| formula | symmetry | functional | result |
|---|---|---|---|
| Zr2Ge | I4/mcm | mBEEF | enthalpy of formation -0.80 eV atom⁻¹ |
| orthorhombic GeNiZn | Pmmm | DFT-HSE06 | theoretical bandgap 0.00 eV |